DFT results

O₆Sc₃V in R3̄, (112̄3) surface plane by DFT (r2SCAN) (remark: may be polar) -> surface energy 1.4 J/m²
GaN₅Zr₃ in P6₃/mmc by DFT (r2SCAN) -> volume 13 Å³ per atom
CaFeO₅V in C2/c by r2SCAN+U -> largest altermagnetic splitting 0.16 eV, mean altermagnetic splitting 0.028 eV, lead of the best altermagnetic order over the best other 0.9 meV per magnetic atom
AsAuC in P2/m by r2SCAN+rVV10 -> density 9.63 g/cm³, energy above competing phases 51 meV/atom, states at Fermi level 0.17 per eV per atom
Si₃Sr₃Y₂ in Pc by DFT (r2SCAN) -> volume 31 Å³ per atom
MoNaO₆Si₂ in C2/c by DFT (r2SCAN) -> calculated band gap 2.5 eV
CoFeGeTi in F4̄3m, double counting: fixed, bands: r2scan, kelvin: 600 by r2SCAN+DMFT at 600 K with a fixed double counting -> magnetic ions' share of the states at the poorer edge of the gap by DMFT, taken as 0 if there is no gap or a wide band sets it 0.00 %
TiCo2Be in R-3m, (11-26) surface by DFT (r2SCAN) -> surface energy 2.5 J/m²
Lu₄N₅Ti in I4/m, double counting: following, bands: pbesol, kelvin: 600 by PBEsol+DMFT at 600 K -> magnetic ions' share of the states at the poorer edge of the gap by DMFT, taken as 0 if there is no gap or a wide band sets it 0.00 %
IrRuSn₆ in P1̄ by DFT (r2SCAN) -> formation energy -0.1 eV per atom
C₆Nb in P6/mmm by DFT (r2SCAN) -> shear modulus 179 GPa, Young's modulus 437 GPa
Li₂O₅V₃ in P4₂/m by r2SCAN+U -> largest altermagnetic splitting 0.27 eV, mean altermagnetic splitting 0.059 eV, lead of the best altermagnetic order over the best other 44.8 meV per magnetic atom
Ni₂O₅PdSn in Cm by r2SCAN+U+rVV10 -> largest atomic moment 1.66 μB, magnetisation 0.00 T, lead of parallel spins over the best other order -40 meV per magnetic atom
BNiTa in Cmcm by revTPSS -> net magnetic moment 0.0 μB per atom
CuSnV₂ in Imm2 by DFT (r2SCAN) -> formation energy 0.1 eV per atom
PtSe₂Sr in P2₁/c by DFT (r2SCAN) -> density 7.02 g/cm³, energy above competing phases 44 meV/atom, cohesive energy 4.47 eV/atom